Computed values

With r2SCAN, we obtain for a Ga dangling bond (backed by two As and one O) near the interface of Al2O3 on Ga-terminated GaAs(001) (0.7 Å into the GaAs from interface 1, the upper cation-terminated (001) face of GaAs against Al2O3) (remark: one site in one model; the same calculation in HSE06 failed its lab check on Si and SiC) an effective correlation energy U (charge 0) of 0.14 eV.
With HSE06 (relaxed in HSE06), we obtain for O_i in a-In-Ga-O (In:Ga = 2:1) (site geometry at q = 0: peroxide, O(1)–In 2.14, 2.15 Å, O(2)–In 2.27, 2.28, 2.63 Å) (remark: a learned potential made the glass; not checked against measurements, and a related check on crystals missed; one site in one model; includes a lasting rearrangement of the glass; a lower form of another sort isn't counted) an effective correlation energy U of -1.47 eV.
Calculations on a-InGaZnO₄ (cooled at 3 K/ps) with interstitial O (at a site where it rests at charge 0 as a peroxide ion, with O bonded to Ga at 1.89 Å, In at 2.19 Å, and O bonded to Zn at 1.96 Å, In at 2.25 Å, Ga at 2.33 Å) with HISS (remark: a learned potential made the glass; not checked against measurements, and a related check on crystals missed; a single hole may be bound too weakly; one site in one model) yield an effective correlation energy U of -0.72 eV.
With HISS, we obtain for N occupying the oxygen site in amorphous 5:1:3 In-Ga-Zn oxide (on a host O site, original nearest neighbours Zn (1.91 Å), Zn (1.99 Å) and In (2.25 Å)) (remark: a learned potential made the glass; not checked against measurements, and a related check on crystals missed; a single hole may be bound too weakly; one site in one model) an effective correlation energy U of -0.57 eV.
Calculations on a peroxide defect (q = +2) formed by hole self-trapping in amorphous Ga-Zn oxide with Ga:Zn = 2:1 (within a few Å of an O site at EV, initially d(O–Ga) = 1.82 Å and d(O–Zn) = 1.90, 1.94 Å) with HSE06 (relaxed in HSE06) (remark: a learned potential made the glass; not checked against measurements, and a related check on crystals missed; one site in one model; a lower form of another sort isn't counted) yield an effective correlation energy U of -1.22 eV.
With DD-PBE0, we obtain for amorphous gallium zinc oxide (1:5 Ga:Zn) with one O replaced by N (oxygen site, original nearest neighbors: Ga 1.87 Å, Zn 2.02 Å, Zn 2.03 Å, Zn 2.12 Å) (remark: a learned potential made the glass; not checked against measurements, and a related check on crystals missed; a single hole may be bound too weakly; one site in one model) an effective correlation energy U of 0.29 eV.
Calculations on a Si dangling bond (backed by three Si, a centre of the Pb family) near the interface of nitrided SiO₂/Si(110) system (1.0 Å on the silicon side of interface no. 2) with r2SCAN (remark: one site in one model; the same calculation in HSE06 failed its lab check) yield an effective correlation energy U (charge 0) of 0.79 eV.
Calculations on an N vacancy near the pseudomorphic Al₀.₅Ga₀.₅N/GaN(0001) interface (Al₀.₅Ga₀.₅N side of interface 1, which is the Ga-polar (0001) face of GaN, 1.0 Å in, 1 Al + 3 Ga nearest neighbours) with HISS (remark: one site in one model; the same calculation in HSE06 missed its lab check) yield an effective correlation energy U (charge +2) of -0.04 eV, an effective correlation energy U (charge +1) of 2.78 eV and an effective correlation energy U (charge 0) of 0.17 eV.
With DD-PBE0, we obtain for amorphous indium gallium oxide (3:1 In:Ga) with one O replaced by N (oxygen site, original nearest neighbors: Ga 1.85 Å, In 2.17 Å, In 2.31 Å, In 2.32 Å) (remark: a learned potential made the glass; not checked against measurements, and a related check on crystals missed; a single hole may be bound too weakly; one site in one model; includes a lasting rearrangement of the glass) an effective correlation energy U of -0.21 eV.
With r2SCAN, we obtain for oxygen vacancy near the interface of (0001)-oriented GaN with Al₂O₃ (in a-Al₂O₃, 1.1 Å from interface 1 with the Ga face (0001) of GaN, bonded to 2 Al and 1 Ga) (remark: one site in one model; includes a wider rearrangement of the stack; not converged with the cell's size; a lower structure may be missing; the same calculation in HSE06 missed its lab check) an effective correlation energy U (charge +1) of -0.10 eV.
Calculations on interstitial O in non-crystalline Ga₂O₃ (where at net charge 0 the defect is a peroxide dumbbell, its two O ends bound to Ga at 1.97/1.98 Å and 1.94/1.95 Å respectively) with HSE06 (relaxed in HSE06) (remark: a learned potential made the glass; not checked against measurements, and a related check on crystals missed; one site in one model) yield an effective correlation energy U of -0.60 eV.
With HSE06 (relaxed in HSE06), we obtain for interstitial O in amorphous In-Ga oxide (In:Ga = 1:1) (at a site where it rests at charge 0 as a peroxide ion, with O bonded to Ga at 2.00 Å, In at 2.16 Å, and O bonded to In at 2.22 Å, In at 2.34 Å, In at 2.53 Å) (remark: a learned potential made the glass; not checked against measurements, and a related check on crystals missed; one site in one model) an effective correlation energy U of -0.86 eV.
With HSE06+D3(BJ), we obtain for V_O near the a-HfO₂/1L-MoS₂ interface (interface 1, depth 5.2 Å into a-HfO₂, 4 hafnium neighbors) (remark: one site in one model; a nearby site is lower; a lower state of another sort isn't counted; not converged with the cell's size; a lower structure may be missing; this method missed its lab check) an effective correlation energy U (charge +1) of -0.54 eV.
With TASK, we obtain for interstitial H near the Si₃N₄/Si(001) interface (d = 1.0 Å into Si from interface 1, N-bonded (1) for q = +1, Si-bonded (1) for q = -1) (remark: one site in one model; the same calculation in HSE06 missed its lab check) an effective correlation energy U (charge 0) of -0.51 eV.
With r2SCAN, we obtain for O interstitial in amorphous In-Ga-Zn-O (In:Ga:Zn = 5:1:6) (at a site where it rests at charge 0 as a peroxide ion, with O bonded to Ga at 1.88 Å, In at 2.37 Å, and O bonded to Zn at 2.01 Å, Zn at 2.12 Å, In at 2.36 Å) (remark: a learned potential made the glass; not checked against measurements, and a related check on crystals missed; a single hole may be bound too weakly; one site in one model; includes a lasting rearrangement of the glass) an effective correlation energy U of 0.51 eV.
Calculations on O interstitial in amorphous In-Ga-Zn-O (In:Ga:Zn = 3:2:1) (at a site where it rests at charge 0 as a peroxide ion, with O bonded to In at 2.13 Å, and O bonded to In at 2.26 Å, In at 2.36 Å, In at 2.37 Å) with HSE06 (remark: a learned potential made the glass; not checked against measurements, and a related check on crystals missed; a single hole may be bound too weakly; one site in one model) yield an effective correlation energy U of -1.58 eV.
With HISS, we obtain for an N vacancy near the interface of Si₃N₄ deposited on the polar faces of Al₀.₂₅Ga₀.₇₅N (in Al₀.₂₅Ga₀.₇₅N, 3.3 Å from interface 2 (Al₀.₂₅Ga₀.₇₅N (0001̄), N face, against Si₃N₄), 1 Al + 3 Ga neighbours) (remark: one site in one model; the same calculation in HSE06 missed its lab check) an effective correlation energy U (charge +1) of 2.53 eV and an effective correlation energy U (charge 0) of -0.95 eV.
With r2SCAN, we obtain for an O vacancy near the interface of monoclinic HfO₂(001) on amorphous SiO₂ (site 3.4 Å inside monoclinic HfO₂, counted from interface 1, coordinated to 3 Hf) (remark: one site in one model; a nearby site is lower; a lower state of another sort isn't counted; the same calculation in HSE06 missed its lab check) an effective correlation energy U (charge 0) of 1.28 eV.
Calculations on interstitial hydrogen near the interface of a pseudomorphic Si₀.₅Ge₀.₅ layer on Si(001) (0.0 Å into the Si from interface 1, bonded to 1 Ge + 1 Si at charge +1, bonded to 1 Si at charge -1) with HSE06 (remark: one site in one model; this method missed its lab check) yield an effective correlation energy U (charge 0) of -0.48 eV.
With DD-PBE0, we obtain for interstitial O in amorphous In-Ga-Zn oxide (In:Ga:Zn = 1:1:4) (at a site where it rests at charge 0 as a peroxide ion, with O bonded to Zn at 1.94 Å, Zn at 2.02 Å, Zn at 2.26 Å, and O bonded to In at 2.11 Å, In at 2.19 Å) (remark: a learned potential made the glass; not checked against measurements, and a related check on crystals missed; a single hole may be bound too weakly; one site in one model) an effective correlation energy U of -1.83 eV.
Calculations on a peroxide defect (q = +2) formed by hole self-trapping in amorphous In-Zn oxide with In:Zn = 1:2 (located within a few Å of an O atom contributing to the VBM, whose bonds to Zn were originally 1.87, 1.90 and 1.92 Å long) with HSE06 (relaxed in HSE06) (remark: a learned potential made the glass; not checked against measurements, and a related check on crystals missed; one site in one model) yield an effective correlation energy U of -0.67 eV.
With r2SCAN, we obtain for O_i in a-Ga-Zn-O (Ga:Zn = 1:2) (peroxide dumbbell when relaxed at charge 0, O–Ga 1.89 Å and O–Zn 2.03 Å at one end, O–Zn 2.05/2.23/2.24 Å at the other) (remark: a learned potential made the glass; not checked against measurements, and a related check on crystals missed; a single hole may be bound too weakly; one site in one model) an effective correlation energy U of 0.13 eV.
Calculations on self-trapped holes (a peroxide at charge +2) in amorphous In-Ga-Zn oxide (In:Ga:Zn = 1:4:1) (on atoms within a few Å of an O site at the top of the valence band, originally bonded to Ga at 1.82 Å, Ga at 1.91 Å, In at 2.10 Å) with HISS (remark: a learned potential made the glass; not checked against measurements, and a related check on crystals missed; a single hole may be bound too weakly; one site in one model; includes a lasting rearrangement of the glass) yield an effective correlation energy U of -1.40 eV.
Calculations on V_O near the nitrided SiO₂/polar-face 4H-SiC interface (0.6 Å into the amorphous SiO2 from interface 2, the C face, (000-1), of 4H-SiC against nitrided SiO2, at a site bonded to 1 C + 1 Si) with r2SCAN (remark: one site in one model; the same calculation in HSE06 missed its lab check) yield an effective correlation energy U (charge -1) of 1.44 eV.